First-principles data

Compound  Space group  Case  Functional  Remark  Electron effective mass [m_e]
C$_{28}$H$_{24}$N$_2$O$_4$S$_4$  P-1  at 2 gigapascals  PBEsol+D3(BJ)  -  1.76
BaSrHfS$_4$  Cmmm  biaxial ε$_∥$ = +1%, (001) plane  r²SCAN+SOC  doubtful  0.27
ScSbTe$_3$  Cmc2$_1$  -  rev-vdW-DF2  -  0.27
Pb3Sn2S3Te2  R3m  -  DFT (r2SCAN)  -  0.14
C6N6O3  P21  +1.5% biaxial strain in the (001) plane  HSE06+D3(BJ)  doubtful: the cell may not be fully relaxed  2.47
RbYO$_2$  R-3m  -  DFT (LDA)  -  0.55
wurtzite MgTe  -  +1.8% shear, axes [1-100] and [11-20]  DFT (r2SCAN)  -  0.19
Cd$_2$HgZnS$_4$  Cm  -  DFT-PBEsol  -  0.09
C$_7$H$_{11}$NO$_4$  P2$_1$  at 1 gigapascals  r²SCAN+D3(BJ)  doubtful  3.70
In2GaN3  Immm  -  MS-PBEl  -  0.08
NaLaTi$_2$O$_6$  R3  -  optB88-vdW  doubtful  0.85
Au2GeSe3  Cmc21  +0.75% biaxial strain in the (100) plane  rev-vdW-DF2  -  0.30
SrAg$_2$Te$_2$  I4/mmm  -  DFT (r2SCAN)  -  0.24
Rb2K2MgBi2  R-3m  on the lattice of Rb2K2CdBi2  DFT (r2SCAN)  -  0.18
SnPb$_3$SSe$_3$  I4mm  -  BLYP  -  0.76
C2H6Te2  P212121  -  r²SCAN+D3(BJ)  -  0.99
RbPbP  P63mc  on the lattice of RbPbAs  DFT-PBEsol  -  0.33
Ga$_5$N$_2$P$_2$As  Imm2  -  DFT (r2SCAN)  -  0.11
Sn$_2$H$_2$Cl$_4$  P2$_1$/c  at 1.5 gigapascals  r²SCAN+rVV10  -  1.30
BaLiBi  P6$_3$/mmc  +5.4% shear, axes [0001] and [1-100]  DFT (LDA)  doubtful  0.30
MgZn7Te8  I-42m  -  DFT (r2SCAN)  -  0.12
Bi$_2$Te$_3$O$_{10}$  C2/c  -2.25% equibiaxial strain in (001), other strain components zero  DFT (r2SCAN)  -  2.15
Pb2SeTe  Cm  -  rev-vdW-DF2  doubtful  0.17
Cd$_5$Zn$_3$Se$_6$Te$_2$  R3m  -  DFT (r2SCAN)  doubtful: the gap is so narrow that the bands may be inverted  0.08